Formula & Space group & Method & Remark & Result \\
\hline
CdTiP₂O₈ & C2/m & r2SCAN & - & heat of formation -2.5 eV atom⁻¹ \\
Na3La2PuS6 & C2/m & r2SCAN+rVV10 & - & S 3p electron count per atom (filled states) 4.8; band center ε_3p − E_VBM of occupied S states -2.64 eV \\
defect stannite zinc selenogallate & - & r2SCAN & - & mean Zn Bader volume 14.7 Å3; mean Ga Bader volume 14.6 Å3; mean Se Bader volume 31.1 Å3 \\
K3Sm3NpS8 & R-3m & r2SCAN+rVV10 & 4f levels left out & calculated smallest direct gap 1.59 eV \\
Co₂ThAs₂ & P4/nmm & r2SCAN & - & Th 6d electron count per atom (filled states) 2.9; Th 5f electron count per atom (filled states) 0.7; centre of gravity of the occupied Th 5f states with respect to the Fermi energy -1.78 eV; Co 3d electron count per atom (filled states) 7.9; centre of gravity of the occupied Co 3d states with respect to the Fermi energy -1.84 eV; As 4s electron count per atom (filled states) 1.5 \\
Co₂Bi₂O₇ & Fd-3m & r2SCAN+U & - & Bi 6s partial density of states at the Fermi level per eV per Bi atom 0.14; Bi 6p partial density of states at the Fermi level per eV per Bi atom 0.002; Co 3d partial density of states at the Fermi level per eV per Co atom 0.15; O 2p partial density of states at the Fermi level per eV per O atom 0.13 \\
Ge₃Se₂S & C2/m & r2SCAN & - & absorptance averaged over the solar spectrum in the opaque limit 36 %; visible light transmission (VLT) through a 10 nm film 6 %; width of the photon-energy range with hyperbolic dispersion 0.00 eV; average interband ε₂ between 800 and 2500 nm 25 \\
Ca₅O₁₄P₃ & P6₃/m & r2SCAN & - & d_NN(O–O) 1.31 Å; shortest P–O distance 1.54 Å; shortest Ca–O distance 2.33 Å \\
K3Na2LiI6 & C2/m & r2SCAN+rVV10 & - & formation energy relative to the convex hull 19 meV atom⁻¹; E_coh 2.83 eV atom⁻¹; density ρ 3.53 g/cc; formation energy E_f calculated with spin–orbit coupling (SOC) -1.531 eV atom⁻¹ \\
C₁₄H₁₄N₂O₃ & P-1 & r2SCAN+rVV10 shifted to the HSE06 gap & - & static index of refraction (electronic only) 1.85; clamped-ion dielectric permittivity ε(∞) 3.42; n(589 nm) 1.95; birefringence in the long-wavelength limit 0.577; birefringence Δn at 589 nm 0.756; threshold energy for direct absorption of 1 per micrometer 3.25 eV \\
TaSb & P4/nmm & r2SCAN+rVV10 & - & mean Ta Bader volume 16.9 Å3; mean Sb Bader volume 24.2 Å3 \\
CoTiSi & P-62m & r2SCAN & - & heat of formation -0.6 eV atom⁻¹ \\